{"compound": "tetragonal PbTi2Zr2Sb", "space_group": "I4mm, tetragonal", "method": "PET-OMAD-S (machine-learned potential)", "remark": "without LO-TO splitting", "maximum zone-center phonon frequency (no LO-TO splitting) [cm⁻¹]": 279}
{"compound": "monoclinic Zn2Ag4CaSr5", "space_group": "C2/m, monoclinic", "method": "SevenNet-0 (machine-learned potential)", "remark": "without LO-TO splitting", "maximum zone-center phonon frequency (no LO-TO splitting) [cm⁻¹]": 129}
{"compound": "rhombohedral MoNbVP3", "space_group": "R3, rhombohedral", "system": "+1.6% biaxial strain in the (0001) plane", "method": "SevenNet-0 (machine-learned potential)", "remark": "without LO-TO splitting", "maximum zone-center phonon frequency (no LO-TO splitting) [cm⁻¹]": 324}
{"compound": "monoclinic In3SiCN3", "space_group": "Pm, monoclinic", "method": "DFT-PBEsol", "remark": "without LO-TO splitting", "maximum zone-center phonon frequency (no LO-TO splitting) [cm⁻¹]": 754}